{"compound": "tetragonal Ti2PtRhCu2Al2", "space_group": "P-4m2", "method": "HSE06 hybrid DFT", "remark": "doubtful: the average over energy may be far from the value at the Fermi level itself, and can even change the other way", "density of states within about 0.2 eV of the Fermi energy [states/eV per atom]": 0.513}